Simulation summary

formula, symmetry, system, theory, average bond length from Rh to its 12 closest atoms [angstrom]
PdRh, Pmmn, 2 + 2 superlattice, GGA-PBE, 2.736
CoRhNi₂Cu₂, Pmm2, 2 + 2 superlattice, GGA-PBEsol, 2.556